DFT results

When a Zn atom (bonded to 4 O; 3.85 Å from the defect) at an O vacancy (charge +2; the missing O was bonded to 1 In, 1 Ga and 2 Zn; nearest metals In at 2.2 Å, Ga at 2.4 Å, Zn at 2.4 Å, Zn at 2.5 Å and In at 3.6 Å) in a-InGaZnO4 cooled at a rate of 270 × 10¹² K/s is calculated with HSE06 on r2SCAN geometries (remark: such values missed their lab check; a learned potential made the glass), the ⁶⁷Zn NMR quadrupolar coupling parameter C_Q is 24.4 MHz.